First-principles data

Task: estimate the OFR2 result for tetragonal TiAg2 [No. 129].
Answer: density of states N(E) averaged over approximately E_F ± 0.2 eV 0.534 states/eV per atom

Task: estimate the DFT (PBEsol) result for hexagonal Sc2TiO [No. 194] (using the Sc2ZrO cell parameters).
Answer: density of states N(E) averaged over approximately E_F ± 0.2 eV 0.987 states/eV per atom

Q: What does DFT (PBEsol) give for NbZrTa2Si2 [Fmm2]?
A: The density of states N(E) averaged over approximately E_F ± 0.2 eV is 0.619 states/eV per atom, the modulus of rigidity (Hill average) is 121.3 GPa, the isotropic Young's modulus in the Voigt–Reuss–Hill (VRH) scheme is 301.4 GPa, the polarization-averaged intraband plasma energy is 3.979 eV, the direction-averaged ρλ is 13.18 10⁻¹⁶ Ω m² and the VRH Poisson's ratio is 0.242.

Q: What does DFT (PBEsol) give for tetragonal LaRh2Li4 [No. 139]?
A: The density of states N(E) averaged over approximately E_F ± 0.2 eV is 0.823 states/eV per atom.